First-principles data

rev-vdW-DF2//r²SCAN+rVV10 gives the etch step (*O)SiF3 + HCl(g) + H2O(g) → *OH + H2O(g) + SiClF3(g) (HCl breaking the last Si-O back bond, with H2O as the proton's relay; once the site has reacted with 1 HF) on (0001)-oriented α-quartz (SiO<sub>2</sub>) with 9.7 × 10¹⁴ geminal surface hydroxyls per cm² (simulation box with 1.44 nm² in-plane area) (remark: r2SCAN+rVV10 missed its lab check on barriers; a proton is already shared or passed in the adsorbed state) an activation barrier (from the adsorbed state) of 1.27 eV. rev-vdW-DF2//r²SCAN+rVV10 gives the reaction Si2H6 → SiH3* + SiH3* on bare Si(100), with buckled dimers (p(2×2)) (1.18 nm² cell) (remark: r2SCAN+rVV10 missed its lab check on barriers; a lower path may exist; an approximate top, which may be no true saddle) an activation barrier (from the adsorbed state) of 0.71 eV and a transition-state energy (relative to the separated reactants) of 0.11 eV.